First-principles data

Compound  Space group  Case  experimental value  Method  Remark  Result
(011) Pb4ZnTiNb2O12 surface  No. 6  -  -  r²SCAN  may be polar  E_surf 1.00 J/m^2
BiBO3  P21/c  -  -  DD-r2SCANH with spin-orbit coupling  -  computed electronic band gap 4.84 eV
MgNi2Sb  P63/mmc  (10-13) surface, no spin  -  r²SCAN  -  E_surf 1.20 J/m^2
Fe3Co7  P4/mmm  elements: metals  -  r²SCAN  -  energy cost of the most favourable interchange of two atoms of different species -0.05 eV
Mg2HgSe3  No. 9  Sn atom occupying a Hg lattice site (Sn_Hg)  -  r2SCAN, against HSE06's band edges  -  donor transition level below the conduction band minimum 0.70 eV; distance of the deepest charge transition level from the closer band edge 0.94 eV
(001) ordered Hg0.5Cd0.5Se surface  No. 115  -  -  r2SCAN+rVV10  -  IP 5.86 eV
CaAgO2  No. 12  -  -  HSE06  -  computed electronic band gap 0.56 eV
antiperovskite Ti3TlC  -  -  -  r²SCAN  -  mass per unit volume 7.83 g/cm^3; formation energy with respect to competing phases 15 meV/atom; atomisation energy per atom 5.28 eV atom⁻¹; DOS(EF) 0.58 per eV per atom
ZrSnO4  No. 65  La atom occupying a Zr lattice site (La_Zr)  -  r2SCAN, against HSE06's band edges  -  acceptor ionization energy 0.68 eV; distance of the deepest charge transition level from the closer band edge 0.68 eV
ScCrO3  R-3  -  -  r²SCAN  -  formation energy -3.10 eV atom⁻¹
rutile tin dioxide  -  -  formation enthalpy -138.8 kcal/mol (rutile)  r²SCAN  -  formation energy -1.87 eV atom⁻¹
MnCo  Pm-3m  -  -  r2SCAN+rVV10  -  volume 11.3 A^3/atom
GdIr3B2  No. 191  -  -  r²SCAN  the magnetic order is undecided  magnetization M 0.00 μB/atom
SrMo6Te6  No. 174  -  -  r²SCAN  -  mass per unit volume 6.75 g/cm^3; formation energy with respect to competing phases -31 meV/atom; atomisation energy per atom 4.33 eV atom⁻¹; DOS(EF) 0.14 per eV per atom
Sm8HfPd7Sb16  No. 119  -  -  r²SCAN  4f moments left out  magnetization M 0.00 μB/atom
BaAg2S2  P-3m1  (10-11) surface  -  r2SCAN+rVV10  -  IP 4.17 eV